AM05 run on tetragonal Ba5Sb2OSe (space group P4/mmm) finished: C13 = 19.21 GPa, C33 = 69.74 GPa, C44 = 17.44 GPa, VRH Poisson's ratio = 0.254, longitudinal sound speed in the polycrystalline material = 3.560 km/s, shear sound speed (polycrystalline) = 2.044 km/s
rVV10 run on rhombohedral CaAgSeCl (space group R-3m) finished: C13 = 29.94 GPa, C33 = 31.56 GPa, C44 = 23.08 GPa, VRH Poisson's ratio = 0.309
GGA-PBEsol run on trigonal Ca2SnTe3 (space group P-3m1) finished: C13 = 31.73 GPa, C33 = 66.22 GPa, C44 = 36.43 GPa, VRH Poisson's ratio = 0.254, longitudinal sound speed in the polycrystalline material = 3.832 km/s, shear sound speed (polycrystalline) = 2.202 km/s
r²SCAN run on rhombohedral CaMgTe2 (space group R-3m) finished: C13 = 27.60 GPa, C33 = 81.09 GPa, C44 = 28.94 GPa, VRH Poisson's ratio = 0.248, longitudinal sound speed in the polycrystalline material = 4.236 km/s, shear sound speed (polycrystalline) = 2.451 km/s
GGA-PBEsol run on trigonal CaSnSeO6 (space group P312) finished: C13 = 53.63 GPa, C33 = 118.1 GPa, C44 = 43.32 GPa, VRH Poisson's ratio = 0.288, longitudinal sound speed in the polycrystalline material = 6.063 km/s, shear sound speed (polycrystalline) = 3.311 km/s
GGA-PBEsol run on rhombohedral NaLi2SbBr6 (space group R-3) finished: C13 = 6.88 GPa, C33 = 16.16 GPa, C44 = 5.72 GPa, VRH Poisson's ratio = 0.258, longitudinal sound speed in the polycrystalline material = 2.557 km/s, shear sound speed (polycrystalline) = 1.461 km/s
GGA-PBEsol run on rhombohedral AgSn2Sb (space group R-3m) finished: C13 = 57.47 GPa, C33 = 70.10 GPa, C44 = 39.89 GPa, ħω_p (directional average) = 7.386 eV, free-carrier plasma energy in the ab plane = 7.064 eV, Drude plasma energy ħω_p along the c axis = 7.992 eV
GGA-PBEsol run on rhombohedral Li4SrAs2 (space group R-3m) finished: C13 = 10.74 GPa, C33 = 85.72 GPa, C44 = 26.67 GPa, VRH Poisson's ratio = 0.165, longitudinal sound speed in the polycrystalline material = 5.018 km/s, shear sound speed (polycrystalline) = 3.177 km/s
vdW-DF-cx run on LaPdSi (space group P-6m2) (remark: doubtful: it relaxed to a cell whose proportions differ from the given one's by over 8%) finished: C13 = 80.17 GPa, C33 = 74.46 GPa, C44 = 28.93 GPa, VRH Poisson's ratio = 0.376, longitudinal sound speed in the polycrystalline material = 4.113 km/s, shear sound speed (polycrystalline) = 1.834 km/s
PBEsol+D3(BJ) run on tetragonal Be2CuGaSe4 (space group I-42m) finished: C13 = 64.69 GPa, C33 = 119.4 GPa, C44 = 52.93 GPa, VRH Poisson's ratio = 0.290, longitudinal sound speed in the polycrystalline material = 5.093 km/s, shear sound speed (polycrystalline) = 2.768 km/s
GGA-PBEsol run on tetragonal CdZn4STe4 (space group I-4) finished: C13 = 42.34 GPa, C33 = 72.42 GPa, C44 = 30.98 GPa, VRH Poisson's ratio = 0.307, longitudinal sound speed in the polycrystalline material = 3.835 km/s, shear sound speed (polycrystalline) = 2.022 km/s
r²SCAN run on tetragonal EuFeGe3 (space group I4mm) finished: C13 = 48.85 GPa, C33 = 133.5 GPa, C44 = 34.64 GPa, max. atomic spin moment ms = 6.705 μB, VRH Poisson's ratio = 0.279, longitudinal sound speed in the polycrystalline material = 4.086 km/s